Hf0.5Zr0.5O2 (polar orthorhombic, Pca2_1) co-doped with Al on 6.25% and Ge on 3.12% of cation sites, with charge-compensating vacancies on 1.56% of the O sublattice, stress-free, one quasi-random Zr15Hf14Al2GeO63 cell | GGA-PBEsol (remark: not checked against measurements) | mean optical permittivity 5.19
indium gallium oxide (amorphous, 1 In per 1 Ga), O atom (bonded to 3 In and 1 Ga at 1.82 to 2.39 Å), defect-free, quenched sample 2 | r2SCAN with semicore states (remark: such values missed their lab check; a learned potential made the glass; the sign means little, as η is near 1) | quadrupole coupling C_Q of ¹⁷O -1.58 MHz
a-SiC:H (42 at.% H, Si40C44H60), one Xe atom | PBE0-D3(BJ) on r2SCAN+rVV10 geometries (remark: not checked against measurements; the glass is a bond-switching model; in some cells the top is approximate, as no saddle converged) | barrier to permeation (highest point of the easiest path through the glass, relative to the free gas, median over 5 cells) 3.33 eV | barrier to diffusion (highest point of the easiest path through the glass, relative to the lowest site, median over 5 cells) 3.09 eV
amorphous In-Ga-Zn oxide (In:Ga:Zn = 2:1:1), In atom (bonded to 5 O; 2.62 Å from the defect) at an O vacancy (charge +2; the missing O was bonded to 4 In; nearest metals In at 2.1 Å, In at 2.5 Å, In at 2.6 Å, In at 2.7 Å and Zn at 3.6 Å) | r²SCAN (remark: not checked against measurements; a learned potential made the glass; without the cell's charged background, about 0.2 eV higher per unit of positive charge; with the core hole its sign may differ) | initial-state In 1s binding-energy shift (relative to its element's mean in the defect-free film) 0.13 eV | initial-state In 1s binding-energy shift (relative to the same atom without the defect) 0.15 eV